At the PET-OMAD-S (machine-learned potential) level, fluorite-type PbF2 (pressure: 5 GPa) shows a shear modulus (Hill average) of 19.70 GPa, a Young's modulus (Hill average) of 55.27 GPa, an elastic constant C11 of 122.2 GPa, an elastic constant C12 of 80.95 GPa, an elastic constant C44 of 19.09 GPa and a Poisson's ratio (Hill average) of 0.403. Measurements on PbF2 (cubic, Fm-3m) at ambient pressure find a C12 of 47.2 GPa (single crystal, 300 K) and a C44 of 24.54 GPa (single crystal, 300 K). Measurements on PbF2 (fluorite, Fm-3m) at ambient pressure find a C11 of 88.8 GPa (single crystal). Measurements on PbF2 (β, Fm-3m) at ambient pressure find a shear modulus of 22.7 GPa, a Young's modulus of 60.6 GPa and a Poisson's ratio of 0.33.
At the HSE06@PBE level, SrMg2Sb2 (P-3m1) shows a calculated smallest direct gap of 2.143 eV.